DFT results

With DD-PBE0 on HSE06 geometries, we obtain for the Au_Si defect in 3C-silicon carbide (3C polytype, charge +2, spin 1/2, about C3v symmetry, nucleus: C with 4 Si at 1.87 to 1.89 Å, 2.93 Å from the atom with the most spin, mean of 3 alike) an isotropic ¹³C hyperfine coupling a of 10.1 MHz, an axial ¹³C hyperfine coupling b (A∥ = a + 2b) of 4.17 MHz and a net spin on the atom (in its Voronoi cell) of 0.037 electrons.
Calculations on the B_C–Mg_C complex in carbon [Fd-3m] (charge 0, spin 1/2, about Cs symmetry, nucleus: C with 4 C at 1.50 to 1.56 Å, 1.5 Å from the atom with the most spin, mean of 2 alike) with PBEsol on HSE06 geometries yield an isotropic ¹³C hyperfine coupling a of -9.00 MHz, an axial ¹³C hyperfine coupling b (A∥ = a + 2b) of 2.16 MHz and a net spin on the atom (in its Voronoi cell) of 0.012 electrons.